tetragonal GaVPt₂ (I4/mmm, no. 139) by r2SCAN → V/N 14.6 Å3/atom
rhombohedral Th₂Rb₃Cl₉ (R-3c, no. 167) by r2SCAN+rVV10 → calculated E_g (direct) 0.29 eV
rhombohedral MoNaO₂ (R-3m, no. 166) by r2SCAN+U → maximum local moment m_max 1.76 μB, magnetization 0.00 T, FM stabilisation energy against the most favourable competing order -121 meV per magnetic atom
tetragonal USr₂F₈ (I4/mmm, no. 139) by r2SCAN+U (remark: the magnetic order is undecided) → magnetization M 0.18 Bohr magnetons per atom
orthorhombic Ti₃AsH (Cmcm, no. 63) by r2SCAN → magnetization M 0.00 Bohr magnetons per atom
Zr2O3 (Pnma), no spin by PBE → E_form -3.02 eV/atom
trigonal V₂TbK₂RbO₈ (P-3m1, no. 164) by r2SCAN+rVV10 → E_form -2.84 eV/atom
trigonal Sn₃Ba₃KCl₁₃ (P3, no. 143) by HSEsol → magnetization M 0.00 Bohr magnetons per atom
orthorhombic CoNpSi₂ (Cmcm, no. 63) by PBE → V/N 16.0 Å3/atom
cubic PdBa₂TeO₆ (Fm-3m, no. 225) by HSE06 → magnetization M 0.00 Bohr magnetons per atom
orthorhombic AgNa₂As (Cmcm, no. 63) by a fit to the RPA's screening (on r2SCAN's bands) → inverse screening radius 1.09 Å⁻¹
tetragonal RuCsF₃ (P4/mmm, no. 123) by HSE06 → E_form -1.98 eV/atom